Simulation summary

formula & space group & theory & result \\
\hline
Ag₂GeTe₄Zn & I4̄2m & rev-vdW-DF2 & N(E) within ~0.2 eV of E_F 0.217 states/eV per atom \\
InSZr₂ & R3m & r²SCAN+rVV10 & N(E) within ~0.2 eV of E_F 0.501 states/eV per atom; average band velocity magnitude at E_F 4.202 10⁵ m/s \\